Computed values

Within DFT (r2SCAN), an O atom (bonded to 2 In and 1 Ga; to 3 In and 1 Ga without the defect; 2.47 Å from the defect) at an O vacancy holding one H (charge +1; as H on metal; the missing O was bonded to 2 In and 1 Ga; nearest metals In at 2.1 Å, In at 2.4 Å, Zn at 2.6 Å, Ga at 2.7 Å and Zn at 3.1 Å) in amorphous In-Ga-Zn-O (In:Ga:Zn = 2:1:1) (remark: not checked against measurements; a learned potential made the glass; without the cell's charged background, about 0.2 eV higher per unit of positive charge; with the core hole its sign may differ) is found to have an O 1s binding energy shift in the initial-state approximation, relative to the O mean in the pristine film of -0.19 eV and a defect-induced initial-state shift in the O 1s binding energy of the same atom of 0.10 eV.

Mo on Hf's site in monoclinic HfO2 (space group P21/c) (net spin 2 μB at charge 0 and 3 μB at charge -1) was studied in hybrid DFT (HSE06) (remark: the host also self-traps holes; such values missed their lab check), where its emission FWHM at 0 K for hole capture in charge state -1 equals 0.51 eV.